Simulation summary

Within optB88-vdW//rev-vdW-DF2, star-C4 adsorbed on Ru(0001) (star-C4: three bare carbon atoms around a fourth) (remark: the same calculation in rev-vdW-DF2 missed its lab check) is found to have a ΔE_form (ref. CH4(g) and H2(g)) of 6.28 eV.
Within optB88-vdW//rev-vdW-DF2, CHOH adsorbed on Mo(110) precovered with 1.7 PhEt per nm² (1.75 nm² cell, PhEt: ethylbenzene) (remark: the same calculation in rev-vdW-DF2 missed its lab check on clean surfaces; the search may have missed a lower arrangement of the layer) is found to have a formation energy (gas-phase references: CH4, H2O, H2) of 1.08 eV.
Within DFT-r2SCAN, interstitial O in amorphous InGaZnO4 (at a site where it rests at charge 0 as a peroxide ion, with O bonded to Zn at 1.94 Å, In at 2.19 Å, and O bonded to In at 2.16 Å, In at 2.20 Å, In at 2.30 Å, Fermi level at the conduction band minimum, against ½O2) (remark: a learned potential made the glass; not checked against measurements, and a related check on crystals missed; one site in one model) is found to have an E_form, charge state 0 of 0.56 eV and an E_form, charge state -2 of -0.62 eV.